DFT results

Nb3Cu2S6Te in Amm2
functional: GGA-PBEsol
formation energy from the elements: -0.86 eV atom⁻¹

V2AlGaO6 in R3
functional: DFT-LDA
remark: doubtful: it includes the strain energy of another functional's geometry
formation energy from the elements: -2.62 eV atom⁻¹

SrZnRuO4 in I4mm
functional: r²SCAN
remark: doubtful: it includes the strain energy of another functional's geometry
formation energy from the elements: -1.55 eV atom⁻¹

G-phase Ni16Zr6Ge7
functional: GGA-PBE
formation energy from the elements: -0.60 eV atom⁻¹